First-principles data

LaMgCdGe2 (space group I-4m2) by DFT (r2SCAN) -> imaginary part of the dielectric constant due to interband transitions at 0.5 eV 36, imaginary part of the dielectric constant due to interband transitions at 0.75 eV 27, imaginary part of the dielectric constant due to interband transitions at 1 eV 20, imaginary part of the dielectric constant due to interband transitions at 1.25 eV 21, imaginary part of the dielectric constant due to interband transitions at 1.5 eV 15, imaginary part of the dielectric constant due to interband transitions at 2 eV 22
NiPdSb (space group P4/nmm) by DFT (r2SCAN) -> imaginary part of the dielectric constant due to interband transitions at 3 eV 12, imaginary part of the dielectric constant due to interband transitions at 5 eV 7.7
La2MgZr (space group P4/mmm) by DFT (r2SCAN) -> imaginary part of the dielectric constant due to interband transitions at 0.5 eV 84, imaginary part of the dielectric constant due to interband transitions at 0.75 eV 60, imaginary part of the dielectric constant due to interband transitions at 1 eV 49, imaginary part of the dielectric constant due to interband transitions at 1.25 eV 39, imaginary part of the dielectric constant due to interband transitions at 1.5 eV 34, imaginary part of the dielectric constant due to interband transitions at 2 eV 20
In2GaSn2 (space group C2/m) by DFT (r2SCAN) -> imaginary part of the dielectric constant due to interband transitions at 3 eV 5.7, imaginary part of the dielectric constant due to interband transitions at 5 eV 1.4
Sr2CaAu4Al3 (space group P-4m2) by DFT (r2SCAN) -> imaginary part of the dielectric constant due to interband transitions at 3 eV 6.3, imaginary part of the dielectric constant due to interband transitions at 5 eV 4.8
Ni8Si2As (space group Immm) by DFT (r2SCAN) -> imaginary part of the dielectric constant due to interband transitions at 0.5 eV 88, imaginary part of the dielectric constant due to interband transitions at 0.75 eV 66, imaginary part of the dielectric constant due to interband transitions at 1 eV 42, imaginary part of the dielectric constant due to interband transitions at 1.25 eV 38, imaginary part of the dielectric constant due to interband transitions at 1.5 eV 29, imaginary part of the dielectric constant due to interband transitions at 2 eV 16
BaPt2Zn9 (space group I41/amd) by DFT (r2SCAN) -> imaginary part of the dielectric constant due to interband transitions at 0.5 eV 117, imaginary part of the dielectric constant due to interband transitions at 0.75 eV 75, imaginary part of the dielectric constant due to interband transitions at 1 eV 48, imaginary part of the dielectric constant due to interband transitions at 1.25 eV 29, imaginary part of the dielectric constant due to interband transitions at 1.5 eV 27, imaginary part of the dielectric constant due to interband transitions at 2 eV 19
NbMoB2 (space group Pmc21) by DFT (r2SCAN) -> imaginary part of the dielectric constant due to interband transitions at 0.5 eV 77, imaginary part of the dielectric constant due to interband transitions at 0.75 eV 60, imaginary part of the dielectric constant due to interband transitions at 1 eV 32, imaginary part of the dielectric constant due to interband transitions at 1.25 eV 27, imaginary part of the dielectric constant due to interband transitions at 1.5 eV 22, imaginary part of the dielectric constant due to interband transitions at 2 eV 19
Y8AuSe4S3 (space group R-3m) by DFT (r2SCAN) -> imaginary part of the dielectric constant due to interband transitions at 0.5 eV 42, imaginary part of the dielectric constant due to interband transitions at 0.75 eV 35, imaginary part of the dielectric constant due to interband transitions at 1 eV 25, imaginary part of the dielectric constant due to interband transitions at 1.25 eV 18, imaginary part of the dielectric constant due to interband transitions at 1.5 eV 12, imaginary part of the dielectric constant due to interband transitions at 2 eV 7.6
Ti6VIr5 (space group Cmmm) by DFT (r2SCAN) -> imaginary part of the dielectric constant due to interband transitions at 0.5 eV 51, imaginary part of the dielectric constant due to interband transitions at 0.75 eV 47, imaginary part of the dielectric constant due to interband transitions at 1 eV 43, imaginary part of the dielectric constant due to interband transitions at 1.25 eV 39, imaginary part of the dielectric constant due to interband transitions at 1.5 eV 36, imaginary part of the dielectric constant due to interband transitions at 2 eV 30
Mg3Au2Ga4 (space group C2/m) by DFT (r2SCAN) -> imaginary part of the dielectric constant due to interband transitions at 0.5 eV 79, imaginary part of the dielectric constant due to interband transitions at 0.75 eV 50, imaginary part of the dielectric constant due to interband transitions at 1 eV 43, imaginary part of the dielectric constant due to interband transitions at 1.25 eV 39, imaginary part of the dielectric constant due to interband transitions at 1.5 eV 30, imaginary part of the dielectric constant due to interband transitions at 2 eV 28
MgPd (space group P4/mmm) by DFT (r2SCAN) -> imaginary part of the dielectric constant due to interband transitions at 0.5 eV 23, imaginary part of the dielectric constant due to interband transitions at 0.75 eV 14, imaginary part of the dielectric constant due to interband transitions at 1 eV 10, imaginary part of the dielectric constant due to interband transitions at 1.25 eV 7.7, imaginary part of the dielectric constant due to interband transitions at 1.5 eV 6.7, imaginary part of the dielectric constant due to interband transitions at 2 eV 8.0